DFT results

Task: estimate the HISS result for an O dangling bond (backed by one Si) near the interface of SiO2 on Si(001) (3.8 Å into the amorphous SiO2 from interface 1, total charge 0, reaction: O-H + H′2 → O-H′ + HH′) (remark: one path at one site in one model; the reactants have a lower arrangement; the same calculation in HSE06 missed its lab check).
Answer: energy of the initial state relative to the neutral passivated site alone and H2 in the gas 0.11 eV